Calculated properties

crystal; system; method; remark; quadrupole coupling C_Q of ¹¹⁵In [MHz]
melt-quenched amorphous InGaZnO₄ (quench rate 3 K/ps); "In atom (bonded to 6 O; to 5 O without the defect; 3.10 Å from the defect) at an O vacancy holding one H (charge +1; as H on metal; the missing O was bonded to 3 In and 1 Zn; nearest metals Zn at 2.0 Å, In at 2.0 Å, In at 2.7 Å, In at 3.1 Å and Ga at 3.3 Å)"; LAK on r2SCAN geometries; "such values missed their lab check, which had only other elements; a learned potential made the glass"; 257